First-principles data

compound; system; method; remark; DOS at the Fermi level in cation layer 1 [per eV per cation]; DOS at the Fermi level in cation layer 2 [per eV per cation]; DOS at the Fermi level in cation layer 3 [per eV per cation]; DOS at the Fermi level in cation layer 4 [per eV per cation]; DOS at the Fermi level in cation layer 5 [per eV per cation]; DOS at the Fermi level in cation layer 6 [per eV per cation]
TaN/o-Hf0.5Zr0.5O2/TaN stack in short circuit ((001)-oriented Pca2_1 film, Ta-terminated (111) electrodes); 8 cation planes thick, ordered alloy, rock-salt TaN strained to fit the film, abrupt single-domain model, polarization counted from cubic fluorite, polarized from bottom to top, with one O moved from the film's outermost layer into the electrode at the top interface, one per 79 Å², neutral cell, planes counted from the interface that the polarization points away from; r2SCAN+rVV10; "not checked against measurements; an electrode reconstructed; the vacancy moved or changed its form; the defect is spread over several sites"; 0.24; 0.012; 0.0012; 0.00012; 5.6e-05; 0.00064
TiN/o-Hf0.5Zr0.5O2/TiN stack in short circuit ((001)-oriented Pca2_1 film, Ti-terminated (111) electrodes); 8 cation planes thick, ordered alloy, rock-salt TiN strained to fit the film, abrupt single-domain model, polarization counted from cubic fluorite, polarized from bottom to top, with one O vacancy between cation planes 6 and 7 from the bottom, on a site that is fourfold in the bulk, one per 79 Å², neutral cell, planes counted from the interface that the polarization points away from; r2SCAN+rVV10; "not checked against measurements; the film became distorted at an interface"; 0.23; 0.013; 0.0020; 0.00073; 0.0039; 0.050